* InAuCa (P-62m): r2SCAN meta-GGA states at the Fermi level per eV per atom of its element (Ca 3d) 0.49, states at the Fermi level per eV per atom of its element (Au 5d) 0.069, states at the Fermi level per eV per atom of its element (In 5s) 0.035, states at the Fermi level per eV per atom of its element (In 5p) 0.70
* InZnNiTi (F-43m): r2SCAN meta-GGA states at the Fermi level per eV per atom of its element (Ti 3d) 1.04, states at the Fermi level per eV per atom of its element (Ni 3d) 0.47, states at the Fermi level per eV per atom of its element (Zn 3d) 0.008, states at the Fermi level per eV per atom of its element (In 5s) 0.015, states at the Fermi level per eV per atom of its element (In 5p) 0.17
* ScZrNi4In2 (P-6m2): r2SCAN meta-GGA states at the Fermi level per eV per atom of its element (Sc 3d) 0.73, states at the Fermi level per eV per atom of its element (Zr 4d) 0.96, states at the Fermi level per eV per atom of its element (Ni 3d) 0.55, states at the Fermi level per eV per atom of its element (In 5s) 0.035, states at the Fermi level per eV per atom of its element (In 5p) 0.68
* Zr2O (Pnnm): r2SCAN meta-GGA states at the Fermi level per eV per atom of its element (Zr 4d) 0.48, states at the Fermi level per eV per atom of its element (O 2p) 0.045
* AlMn8CrTa2 (Cm): r2SCAN meta-GGA states at the Fermi level per eV per atom of its element (Ta 5d) 0.62, states at the Fermi level per eV per atom of its element (Cr 3d) 0.67, states at the Fermi level per eV per atom of its element (Mn 3d) 0.51, states at the Fermi level per eV per atom of its element (Al 3p) 0.17
* CrCuFr2S4 (Fddd): r²SCAN+rVV10 states at the Fermi level per eV per atom of its element (Cu 3d) 0.21, states at the Fermi level per eV per atom of its element (Cr 3d) 1.70, states at the Fermi level per eV per atom of its element (S 3p) 0.45
* Al3Pd2RhHf3 (P-62m): r2SCAN meta-GGA states at the Fermi level per eV per atom of its element (Hf 5d) 0.92, states at the Fermi level per eV per atom of its element (Rh 4d) 0.36, states at the Fermi level per eV per atom of its element (Pd 4d) 0.21, states at the Fermi level per eV per atom of its element (Al 3p) 0.50
* Rh4La4Ge3 (C2/c): r2SCAN meta-GGA states at the Fermi level per eV per atom of its element (La 5d) 0.40, states at the Fermi level per eV per atom of its element (La 4f) 0.062, states at the Fermi level per eV per atom of its element (Rh 4d) 0.33, states at the Fermi level per eV per atom of its element (Ge 4s) 0.020, states at the Fermi level per eV per atom of its element (Ge 4p) 0.33